First-principles data

Compound; Space group; Functional; Calculated Eg [eV]
Sr2Rh2Ga3; C2/m; r2SCAN; 0.00
Be2KRb3F8; P-3m1; HSE06; 8.70
SrRuVO6; P3; HSE06; 2.59
PbPdSiP4O14; P2_1/m; HSE06; 4.01
PtRb2S2; Cmc2_1; HSE06; 2.41
Ti2UNa2S6; C2/m; HSE06; 1.05
Ba3Ga(BO3)3; R-3; HSE06; 5.89
Fr2AgCmBr6; Fm-3m; r²SCAN+rVV10; 2.89